Calculated properties

fayalite (iron orthosilicate) by r2SCAN+U → overpotential for the oxygen evolution reaction (OER) 0.66 V, ΔG_O* − ΔG_OH* 1.45 eV, ΔG_OH* -0.05 eV, absolute deviation of the OH* → O* reaction free energy from 1.6 eV 0.15 eV
wolframite-type manganese molybdate, u: Mn 0.2 by r2SCAN+U with 0.2 eV on Mn → overpotential for the oxygen evolution reaction (OER) 0.57 V, ΔG_O* − ΔG_OH* 1.80 eV, ΔG_OH* 0.88 eV
brunogeierite (iron orthogermanate), face: (0 0 1), u: Fe 4 by r2SCAN+U with 4 eV on Fe → overpotential for the oxygen evolution reaction (OER) 1.26 V, ΔG_O* − ΔG_OH* 2.49 eV, ΔG_OH* 0.61 eV